We ran MACE-MPA-0 (machine-learned potential) on substitutional indium on the aluminum site in Al4CuMo (#139) (substitution level 1/16) and found that its substitution energy E_sub is 0.63 eV. When substitutional barium on the potassium site in Cd2NaKSb2 (#164) (substitution level 1/4) is calculated with GGA-PBEsol, the substitution energy E_sub is -1.06 eV. When substitutional copper on the gallium site in hexagonal GaInO3 (substitution level 1/6) is calculated with optB88-vdW (remark: doubtful: it includes the strain energy of another functional's geometry), the substitution energy E_sub is 4.02 eV. When substitutional oxygen on the nitrogen site (site 1 of 3) in Zr4Hf2CN5 (#47) (substitution level 1/20) is calculated with HSE, the substitution energy E_sub is -1.27 eV. We ran PET-OMat-S (machine-learned potential) on substitutional nickel on the palladium site in Zn7Pd2Sc3 (#12) (substitution level 1/6) and found that its substitution energy E_sub is 0.76 eV. We ran r2SCAN+rVV10 on substitutional arsenic on the oxygen site (site 1 of 4) in Sn2Sr3O7 (#63) (substitution level 1/28) and found that its substitution energy E_sub is 7.58 eV. We ran HSE on substitutional tellurium on the selenium site in SnY5Se4 (#87) (substitution level 1/12) and found that its substitution energy E_sub is 0.94 eV. We ran SevenNet-l3i5 (machine-learned potential) on substitutional mercury on the aluminum site in Al3AgTi2 (#166) (substitution level 1/12) and found that its substitution energy E_sub is 0.74 eV. We ran r²SCAN on substitutional chlorine on the selenium site in HfGeSe (#129) (substitution level 1/16) (remark: doubtful) and found that its substitution energy E_sub is 0.51 eV. When substitutional bismuth on the silver site in φ-In2Ag (#140) (substitution level 1/8) is calculated with PET-OMat-S (machine-learned potential), the substitution energy E_sub is 0.49 eV. When substitutional zinc on the tantalum site in beta-TaNO (#14) (substitution level 1/8) is calculated with DFT-LDA (remark: doubtful: it includes the strain energy of another functional's geometry), the substitution energy E_sub is 8.51 eV. When substitutional titanium on the hafnium site in ordered Hf0.5Zr0.5V2 (#216) (substitution level 1/4) is calculated with GGA-PBEsol, the substitution energy E_sub is 0.20 eV. We ran r²SCAN on substitutional iodine on the selenium site (site 3 of 4) in a sheet of PtSSe (substitution level 1/12) and found that its substitution energy E_sub is 1.14 eV. We ran HSE06+D3(BJ) on substitutional chlorine on the selenium site in Mo3TaS6Se2 (#187) (substitution level 1/8) and found that its substitution energy E_sub is -1.26 eV. We ran r²SCAN on Mn substituting for Ni (next to 6 Te) in Ni2SbTe3 (P-3m1) (1 in 12) and found that its substitution energy E_sub is -0.33 eV. We ran r²SCAN on As substituting for Si in Sr3SiO (Pnma) (1 in 8) and found that its substitution energy E_sub is -1.40 eV.